We ran DD-RSH-CAM with spin-orbit coupling on Ag2Al2TeSe3 [C2] and found that its theoretical DD-RSH-CAM direct–fundamental gap difference Eg,dir − Eg is 0.00 eV.